DFT results

Within scalar-relativistic r2SCAN, an isolated pair of neutral Al and Mn atoms (lowest electronic state found, the interaction energy over the bare nuclei's repulsion) (remark: not checked against measurements) is found to have a screening function at r = 0.15 Å of 0.355, a screening function at r = 0.2 Å of 0.270, a screening function at r = 0.25 Å of 0.214, a screening function at r = 0.3 Å of 0.173, a screening function at r = 0.35 Å of 0.137 and a screening function at r = 0.4 Å of 0.108.

Within scalar-relativistic r2SCAN, a neutral Ar atom interacting with a neutral Rh atom in vacuum (lowest state found, φ defined by V(r) = (Z_1Z_2e²/4πε_0r)φ(r)) (remark: not checked against measurements) is found to have a screening function at r = 2 Å of 0.000201, a screening function at r = 2.2 Å of 9.52e-05, a screening function at r = 2.4 Å of 6.75e-05, a screening function at r = 2.6 Å of 3e-05, a screening function at r = 2.8 Å of 1.01e-05 and a screening function at r = 3 Å of 8.47e-07.